Simulation summary

We ran GGA-PBE on trigonal InCu2Au2 (space group P3m1) and found that its mean density of states in a window of roughly ±0.2 eV centred on E_F is 0.289 states/eV per atom.
We ran GGA-PBE on monoclinic AgAl (space group C2/m) (biaxially strained by +0.5% in the (100) plane) and found that its mean density of states in a window of roughly ±0.2 eV centred on E_F is 0.373 states/eV per atom, its average Fermi velocity is 9.323 10⁵ m/s, its ΔE vs. the undeformed cell is 0.160 meV atom⁻¹ and its average in-plane stress (tensile positive) is 0.288 GPa.
We ran vdW-DF on monoclinic NiCoFe2B4 (space group Pm) (biaxially strained by +2% in the (001) plane) and found that its mean density of states in a window of roughly ±0.2 eV centred on E_F is 0.519 states/eV per atom, its spin polarization near the Fermi level is -62.46 % and its maximum site-projected spin moment is 0.764 Bohr magnetons.
We ran DFT-LDA on tetragonal Si5C3Ge2 (space group I-4m2) (biaxially strained by -3% in the (001) plane) and found that its mean density of states in a window of roughly ±0.2 eV centred on E_F is 0.228 states/eV per atom.
When tetragonal PtCo6Mn (space group P4/mmm) (biaxially strained by +1.5% in the (100) plane) is calculated with GGA-PBEsol (remark: doubtful: the average over energy may be far from the value at the Fermi level itself, and can even change the other way), the mean density of states in a window of roughly ±0.2 eV centred on E_F is 1.627 states/eV per atom and the spin polarization near the Fermi level is -19.05 %.
When a sheet of ReMoSe4 (strained -1% along both in-plane axes) is calculated with WC, the mean density of states in a window of roughly ±0.2 eV centred on E_F is 0.384 states/eV per atom.
We ran GGA-PBE on gamma-titanium aluminide (space group P4/mmm) and found that its mean density of states in a window of roughly ±0.2 eV centred on E_F is 0.902 states/eV per atom and its average Fermi velocity is 3.699 10⁵ m/s.
We ran PBE+rVV10L on cubic GaSc3Si (space group Pm-3m) (remark: doubtful) and found that its mean density of states in a window of roughly ±0.2 eV centred on E_F is 0.645 states/eV per atom.
We ran RPBE on cubic Hg2LaMg (space group Fm-3m) (+2% strain applied along the [110] axis) and found that its mean density of states in a window of roughly ±0.2 eV centred on E_F is 0.492 states/eV per atom and its average Fermi velocity is 7.162 10⁵ m/s.
We ran RPBE on trigonal ditungsten carbide (space group P-3m1) (cell parameters taken from Ta2C) and found that its mean density of states in a window of roughly ±0.2 eV centred on E_F is 0.551 states/eV per atom and its average Fermi velocity is 6.176 10⁵ m/s.
When hexagonal Hf2Ba2P3I3 (space group P-6m2) is calculated with GGA-PBEsol, the mean density of states in a window of roughly ±0.2 eV centred on E_F is 0.238 states/eV per atom.
When rhombohedral Nb5C2N3 (space group R-3m) is calculated with GGA-PBE, the mean density of states in a window of roughly ±0.2 eV centred on E_F is 0.434 states/eV per atom.